At the MACE-MPA-0 (machine-learned potential) level, Cd substituting for Mg in BiIn₉Mg₂ (space group P4/mmm) (1 in 4) shows a substitutional energy of 0.20 eV.
According to r²SCAN, Ge substituting for C (site 4 of 8) in Ta4MoSi3C8 (space group P3m1) (1 in 24) has a substitutional energy of 0.61 eV.
According to r²SCAN, ordered MnSi₀.₅Ge₀.₅ (space group P2₁) has a density of states N(E) averaged over approximately EF ± 0.4 eV of 0.394 states/eV per atom, a spin polarisation near the Fermi level of -28.34 % and a maximum local spin moment of 2.431 μ_B.
According to HSE, Ti substituting for Ge in ZnGeO3 (space group Pnma) (12.5% Ti) has an a of 5.091 Å, a b lattice parameter of 7.324 Å, a unit cell dimension c of 5.002 Å, a ⟨dNN⟩ (dopant site, 6-fold coordination) of 1.945 Å and a per-atom volume change ΔV/V0 of 0.865 %.
At the HISS level, Rh substituting for Co (next to 6 Co, 3 Cu and 3 Ni) in CuNiCo₄ (space group R3) (1 in 16) (remark: doubtful: the cell isn't fully relaxed) shows a density of states N(E) averaged over approximately EF ± 0.4 eV of 0.262 states/eV per atom, a spin polarisation near the Fermi level of -21.15 %, a total spin moment ms of the cell of 33.98 μ_B and a maximum local spin moment of 2.029 μ_B.
At the HSE level, a neutral Pt antisite on the Rh site (next to 3 Ga, 1 Pt and 8 Rh) in GaPtRh₆ (space group C2/m) (32-atom cell) shows a density of states N(E) averaged over approximately EF ± 0.4 eV of 0.797 states/eV per atom.
At the optB88-vdW level, P substituting for S in TiS₂ (space group I4₁/amd) (1 in 32) (remark: doubtful: it includes the strain energy of another functional's geometry) shows a substitutional energy of 2.32 eV.
According to GGA-PBEsol, Sr₄RbCs₃Sb₄ (space group I4mm) has an E_f of -0.80 eV/atom.